{"compound": "ScBi4Se7", "space_group": "P-3m1, trigonal", "method": "hybrid DFT (HSE06)", "N(E) within ~0.4 eV of EF [states/eV per atom]": 0.416}
{"compound": "Co4Ga", "space_group": "I4/m", "system": "spins ferromagnetic", "method": "PBEsol+SOC", "N(E) within ~0.4 eV of EF [states/eV per atom]": 1.251, "maximum local spin moment [μ_B]": 1.325, "maximum absolute site-resolved orbital moment m_orb [μ_B]": 0.068}
{"compound": "Cu3SbTe4", "space_group": "Fmm2, orthorhombic", "system": "I-42m ordering", "method": "hybrid DFT (HSE06)", "N(E) within ~0.4 eV of EF [states/eV per atom]": 0.185}
{"compound": "Sn5SSe8Te", "space_group": "P3m1, trigonal", "system": "constrained to the Pt5SSe8Te lattice", "method": "rev-vdW-DF2", "N(E) within ~0.4 eV of EF [states/eV per atom]": 0.321}
{"compound": "Os2PO5", "space_group": "I41/amd, tetragonal", "method": "DFT (PBEsol)", "N(E) within ~0.4 eV of EF [states/eV per atom]": 0.117}
{"compound": "Ta4ReWMnCr", "space_group": "Pmm2", "method": "DFT (r2SCAN)", "N(E) within ~0.4 eV of EF [states/eV per atom]": 0.567}
{"compound": "Mo16AgAu", "space_group": "C2/m, monoclinic", "method": "r²SCAN+SOC", "N(E) within ~0.4 eV of EF [states/eV per atom]": 0.813}
{"compound": "TaMn3Pd12", "space_group": "P4/mmm", "method": "v2-sregTM", "N(E) within ~0.4 eV of EF [states/eV per atom]": 0.677, "spin polarization near the Fermi level [%]": 0.53, "maximum local spin moment [μ_B]": 4.002}
{"compound": "SrCd2YTe4", "space_group": "Imma, orthorhombic", "system": "ordering with Imma symmetry, 46% of pairs unlike", "method": "DFT (PBEsol)", "remark": "doubtful: the average over energy may be far from the value at the Fermi level itself, and can even change the other way", "N(E) within ~0.4 eV of EF [states/eV per atom]": 0.411}
{"compound": "ordered Ir2Si0.5Ge0.5", "space_group": "Pmn21, orthorhombic", "system": "strained +5.4% in shear between [100] and [001]", "method": "r²SCAN+SOC", "N(E) within ~0.4 eV of EF [states/eV per atom]": 0.491}
{"compound": "Sn2Si4C3Ge3", "space_group": "Pmm2, orthorhombic", "method": "BEEF-vdW", "N(E) within ~0.4 eV of EF [states/eV per atom]": 0.048}
{"compound": "Cu4ZnCdO8", "space_group": "F-43m", "method": "DFT (PBEsol)", "N(E) within ~0.4 eV of EF [states/eV per atom]": 0.573, "spin polarization near the Fermi level [%]": 18.07, "maximum local spin moment [μ_B]": 0.731}
{"compound": "Ti2SnPtS8", "space_group": "P2/m", "system": "+1% biaxial strain in the (001) plane", "method": "r²SCAN+D3(BJ)", "N(E) within ~0.4 eV of EF [states/eV per atom]": 0.151, "energy relative to the unstrained structure [meV atom⁻¹]": 1.921, "average in-plane stress (σxx + σyy)/2 (tensile > 0) [GPa]": 1.557}
{"compound": "NiSe2", "space_group": "Pbca, orthorhombic", "method": "OFR2", "N(E) within ~0.4 eV of EF [states/eV per atom]": 0.668}
{"compound": "In2AlSe4", "space_group": "P-42c, tetragonal", "method": "DFT (r2SCAN)", "N(E) within ~0.4 eV of EF [states/eV per atom]": 0.329, "configurational energy (I-42m ordering taken as zero) [meV atom⁻¹]": 33.91}
{"compound": "Mg2Hf2SbAs", "space_group": "Cmcm, orthorhombic", "system": "biaxial ε∥ = +1%, (001) plane", "method": "r²SCAN-L", "N(E) within ~0.4 eV of EF [states/eV per atom]": 0.424}
{"compound": "TaW3Se8", "space_group": "P-6m2, hexagonal", "method": "r²SCAN+rVV10", "N(E) within ~0.4 eV of EF [states/eV per atom]": 0.202}
{"compound": "Ta2TiWCo8", "space_group": "P-4m2, tetragonal", "system": "under 2 GPa", "method": "DFT (r2SCAN)", "N(E) within ~0.4 eV of EF [states/eV per atom]": 1.059, "spin polarization near the Fermi level [%]": -12.61, "maximum local spin moment [μ_B]": 1.525}
{"compound": "Pd6AlSb", "space_group": "Amm2, orthorhombic", "method": "optB88-vdW", "N(E) within ~0.4 eV of EF [states/eV per atom]": 0.460}
{"compound": "Pt5Ni3", "space_group": "Cmmm", "system": "no spin", "method": "DFT (r2SCAN)", "N(E) within ~0.4 eV of EF [states/eV per atom]": 1.674}
{"compound": "Mg6Rh8ZnCd", "space_group": "Cmmm", "system": "on the lattice of Mg6Pt8ZnCd", "method": "optPBE-vdW", "N(E) within ~0.4 eV of EF [states/eV per atom]": 0.930}
{"compound": "Hf2NbNi4Ge4", "space_group": "Immm, orthorhombic", "method": "DFT (PBEsol)", "N(E) within ~0.4 eV of EF [states/eV per atom]": 0.500, "G_Hill [GPa]": 88.58, "VRH Young's modulus [GPa]": 228.9, "νH": 0.292, "longitudinal sound speed in the polycrystalline material [km s⁻¹]": 5.402, "aggregate shear-wave velocity VS [km s⁻¹]": 2.928}
{"compound": "Zr2W3TiC6", "space_group": "P4mm, tetragonal", "system": "biaxial ε∥ = +2%, (100) plane", "method": "DFT (PBEsol)", "N(E) within ~0.4 eV of EF [states/eV per atom]": 0.376, "energy relative to the unstrained structure [meV atom⁻¹]": 14.39, "average in-plane stress (σxx + σyy)/2 (tensile > 0) [GPa]": 10.88}
{"compound": "Sc3YN2", "space_group": "P63/mmc", "system": "+1.2% biaxial strain in the (0001) plane", "method": "SCAN+rVV10", "N(E) within ~0.4 eV of EF [states/eV per atom]": 0.747}
{"compound": "CoGa3", "space_group": "P42/mnm, tetragonal", "method": "DFT (LDA)", "N(E) within ~0.4 eV of EF [states/eV per atom]": 0.335}
{"compound": "Ti3Ni4", "space_group": "R-3", "system": "at 6 GPa", "method": "DFT (PBEsol)", "N(E) within ~0.4 eV of EF [states/eV per atom]": 0.873}
{"compound": "ZrMn6GaSn5", "space_group": "P-6m2, hexagonal", "system": "constrained to the ZrMn6GaPb5 lattice", "method": "DFT (PBEsol)", "N(E) within ~0.4 eV of EF [states/eV per atom]": 0.642, "spin polarization near the Fermi level [%]": -12.94, "G_Hill [GPa]": 64.78, "VRH Young's modulus [GPa]": 155.8, "stiffness matrix element C11 [GPa]": 197.6, "stiffness matrix element C12 [GPa]": 48.83}
{"compound": "magnetite (Fe3O4)", "system": "+1% uniaxial deformation along [110]", "experiment": "unstrained Fe3O4 (Fd-3m): ordered moment = 3.6 μB (single crystal, for Fe, 298 K, B (octahedral) site, possibly 1.2% Ti, room temperature uncertain)", "method": "DFT (r2SCAN)", "N(E) within ~0.4 eV of EF [states/eV per atom]": 0.417, "spin polarization near the Fermi level [%]": -69.06, "maximum local spin moment [μ_B]": 3.826, "energy relative to the unstrained structure [meV atom⁻¹]": -1.969, "uniaxial normal stress (compression negative) [GPa]": 0.259}
{"compound": "TiNbAl6", "space_group": "Cmme, orthorhombic", "system": "under 6 GPa", "method": "LDA (VWN)", "N(E) within ~0.4 eV of EF [states/eV per atom]": 0.306}
{"compound": "Mg2Mo4NiRh5", "space_group": "I4/mmm, tetragonal", "system": "biaxial ε∥ = -1%, (001) plane", "method": "GAM", "N(E) within ~0.4 eV of EF [states/eV per atom]": 0.704}
{"compound": "Ti3Ru2Ir", "space_group": "I4/mmm", "system": "I4/mmm order with 67% unlike pairs", "method": "DFT (LDA)", "N(E) within ~0.4 eV of EF [states/eV per atom]": 0.953}
{"compound": "TiCo6Ge6", "space_group": "P6/mmm, hexagonal", "method": "TPSS", "N(E) within ~0.4 eV of EF [states/eV per atom]": 0.716}